Simulation summary

formula  space group  system  theory  remark  integrated spin magnetization in the atom's Voronoi volume [electrons]
diamond cubic Si  #227  interstitial niobium atom, charge +1, spin 1, about C3v symmetry, nucleus: Si with 4 Si at 2.35 to 2.36 Å, 4.52 Å from the atom with the most spin, mean of 3 alike  r2SCAN on HSE06 geometries  sensitive to the k-mesh  0.003